Within harmonic transition-state theory on optB88-vdW//rev-vdW-DF2, the surface reaction HCOOH(ad) → HCOO(ad) + H(ad) on ethylbenzene-modified Mo(110) (1.7 molecules nm⁻²) (1.75 nm² cell, PhEt: ethylbenzene) (remark: the same calculation in rev-vdW-DF2 missed its lab check on clean surfaces' barriers; the search may have missed a lower arrangement of the layer) is found to have a log10 k_f(200 °C) in s⁻¹ of 7.8, a log10 k_f(300 °C) in s⁻¹ of 8.7, a log10 k_f(400 °C) in s⁻¹ of 9.4 and a log10(k_rev/s⁻¹) at 300 °C, per site at unit coverages of -2.7. Within harmonic transition-state theory on optB88-vdW//rev-vdW-DF2, the reaction CH3C(CH3)CHC(CH3)CH3* → Hdmpd* + H* on Ru(10-15) (Hdmpd: 2,4-dimethyl-1,3-pentadiene) (remark: the same calculation in rev-vdW-DF2 missed its lab check on barriers) is found to have a log10 k_f(200 °C) in s⁻¹ of 11.0, a log10 k_f(300 °C) in s⁻¹ of 11.3, a log10 k_f(400 °C) in s⁻¹ of 11.5 and a log10(k_rev/s⁻¹) at 300 °C, per site at unit coverages of 5.5. the reaction NH3* + F* → NH2* + HF* on Al-terminated Al3Ti(110) was studied in harmonic transition-state theory on r²SCAN+rVV10//rev-vdW-DF2 (remark: the same calculation in rev-vdW-DF2 missed its lab check on barriers; a lower minimum lies just before the saddle), where its log₁₀(k_1/s⁻¹), forward step, per site with θ = 1 for each adsorbed reactant, T = 200 °C equals -3.8, its log₁₀(k_1/s⁻¹), forward step, per site with θ = 1 for each adsorbed reactant, T = 300 °C equals -1.0 and its log₁₀(k_1/s⁻¹), forward step, per site with θ = 1 for each adsorbed reactant, T = 400 °C equals 1.0. the reaction Ir(acac)(CO)2* + O* → Ir(CH3C(O)CC(CH3)O)(CO)2* + OH* on Ir(111) precovered with 7.4 O per nm² (1.61 nm² cell, acac: acetylacetonate) was studied in harmonic transition-state theory on RPBE//rev-vdW-DF2 (remark: may be too fast, as any rise to the separated fragments isn't counted), where its log₁₀(k_1/s⁻¹), forward step, per site with θ = 1 for each adsorbed reactant, T = 200 °C equals -12.5, its log₁₀(k_1/s⁻¹), forward step, per site with θ = 1 for each adsorbed reactant, T = 300 °C equals -8.3 and its log₁₀(k_1/s⁻¹), forward step, per site with θ = 1 for each adsorbed reactant, T = 400 °C equals -5.3. Within harmonic transition-state theory on rev-vdW-DF2, the reaction Al(CH3CH(CH2)CH3)2(N(CH3)2)* → Al(CH3CH(CH2)CH3)2* + N(CH3)2* on Al-terminated Al3Ta(110) (remark: this method missed its lab check on barriers) is found to have a log10 k_f(200 °C) in s⁻¹ of 6.1, a log10 k_f(300 °C) in s⁻¹ of 7.4, a log10 k_f(400 °C) in s⁻¹ of 8.4, a log10(k_rev/s⁻¹) at 300 °C, per site at unit coverages of 7.9 and a log10 γ at 300 °C, γ = reaction probability per gas-surface collision of 0.0. Within harmonic transition-state theory on rev-vdW-DF2, the reaction CN* → C* + N* on Ni/Si-terminated NiSi(010) (axes b < a < c) (remark: this method missed its lab check on barriers) is found to have a log10 k_f(200 °C) in s⁻¹ of -6.0, a log10 k_f(300 °C) in s⁻¹ of -2.7, a log10 k_f(400 °C) in s⁻¹ of -0.4 and a log10(k_rev/s⁻¹) at 300 °C, per site at unit coverages of -6.6. the reaction Rh(Me-amd)* + O* → Rh(CH3NC(CH3)NCH2)* + OH* on Rh(111) (Me-amd: N,N'-dimethylacetamidinate) was studied in harmonic transition-state theory on optB88-vdW//rev-vdW-DF2 (remark: the same calculation in rev-vdW-DF2 missed its lab check on barriers), where its log₁₀(k_1/s⁻¹), forward step, per site with θ = 1 for each adsorbed reactant, T = 200 °C equals 0.9, its log₁₀(k_1/s⁻¹), forward step, per site with θ = 1 for each adsorbed reactant, T = 300 °C equals 2.8, its log₁₀(k_1/s⁻¹), forward step, per site with θ = 1 for each adsorbed reactant, T = 400 °C equals 4.2 and its log10(k_rev/s⁻¹) at 300 °C, per site at unit coverages equals 3.2. the reaction TaCpN* → TaN* + (Cp)* on N-terminated ε-TaN(10-11) was studied in harmonic transition-state theory on rev-vdW-DF2 (remark: this method missed its lab check on barriers), where its log10 k_f(200 °C) in s⁻¹ equals -13.6, its log10 k_f(300 °C) in s⁻¹ equals -9.2, its log10 k_f(400 °C) in s⁻¹ equals -6.1 and its log10(k_rev/s⁻¹) at 300 °C, per site at unit coverages equals -2.3. H loss from CH₂OH* to give HCHO* and H* on the Si-terminated (101̄1) facet of hexagonal-phase MoSi₂ was studied in harmonic transition-state theory on optB88-vdW//rev-vdW-DF2 (remark: the same calculation in rev-vdW-DF2 missed its lab check on barriers; the surface itself rearranges), where its log10 k_f(200 °C) in s⁻¹ equals 6.6, its log10 k_f(300 °C) in s⁻¹ equals 7.8 and its log10 k_f(400 °C) in s⁻¹ equals 8.6.